| crystal | symmetry | functional | magnetic moment [μB per atom] |
|---|---|---|---|
| AsPS3 | P21/c | r2SCAN+rVV10 | 0.00 |
| OsPt3Sb3As3Te2 | R3 | r2SCAN+rVV10 | 0.00 |